DFT results

Q: What does DFT (r2SCAN) give for Sc2PtS (space group #63)?
A: The volume per atom is 18.5 Å³/atom.

Task: estimate the DFT (r2SCAN) result for Ac2CdTcO6 (space group C2/m).
Answer: volume per atom 14.3 Å³/atom

Task: estimate the DFT (r2SCAN) result for MoNi2Pt6 (space group #12).
Answer: volume per atom 14.2 Å³/atom

Q: What does r2SCAN+rVV10 give for ZrSnSe3 (space group #62)?
A: The volume per atom is 27.1 Å³/atom.

Q: What does DFT (r2SCAN) give for TiZnAl2 (space group #123)?
A: The volume per atom is 15.0 Å³/atom.

Task: estimate the r2SCAN+rVV10 result for Ba4N (space group #2).
Answer: volume per atom 48.2 Å³/atom

Task: estimate the DFT (r2SCAN) result for BaPdPtSn (space group #160).
Answer: volume per atom 25.9 Å³/atom

Task: estimate the r2SCAN+rVV10 result for YbSiO2(OH)2 (space group #14).
Answer: volume per atom 10.7 Å³/atom